Simulation summary

| Crystal | Case | Method | Rise of the SiF (at 109.71 fs) [Å] | Rise of the SiF (at 142.41 fs) [Å] |
|---|---|---|---|---|
| Si(110) with singly terminated top-layer atoms (9.6 per nm² carrying F instead of H, any others keeping H) | recoil ejection of SiF from the surface, 8.71 eV center-of-mass recoil of SiF along the outward normal, with its Si atom 1.34 Å below the highest atom and 3 Si-Si bonds to the substrate, cell area 1.25 nm², T = 0 K, one trajectory | r²SCAN molecular dynamics | 3.52 | 4.01 |